According to r²SCAN + T-matrix and Boltzmann transport, P on C's site in 3C-SiC (F-43m) (charge +1, no free-carrier scattering, 1e20 defects/cm³) (remark: this method missed its lab check on dopants that give free carriers; the defect's scattering is probably a little low; may not be converged in the phonon mesh) has a lattice thermal conductivity (T = 300 K, boundary mean free path Λ_b = 20 nm) of 31.7 W m-1 K-1, a lattice thermal conductivity (T = 300 K, boundary mean free path Λ_b = 100 nm) of 76.3 W m-1 K-1 and a lattice thermal conductivity (T = 300 K, boundary mean free path Λ_b = 1000 nm) of 157 W m-1 K-1.